Compound & Symmetry & Method & Compression modulus [GPa] \\
\hline
tetragonal In$_2$Ba$_4$Te$_2$S$_5$ & P4/mbm, #127 & r2SCAN+rVV10 & 39 \\
monoclinic GaCsTe$_2$ & C2/c, #15 & r2SCAN+rVV10 & 14 \\
β-magnesium arsenide & - & r2SCAN & 59 \\
orthorhombic VCdCuO$_4$ & Cmcm, #63 & PBEsol & 116 \\